{"compound": "rhombohedral ordered AlP₀.₆Sb₀.₄", "space_group": "R3m, rhombohedral", "system": "on the lattice of Ga5P3Sb2", "method": "PET-MAD-S 1.6 (machine-learned potential)", "remark": "without LO-TO splitting", "highest Γ-point phonon frequency [1/cm]": 456}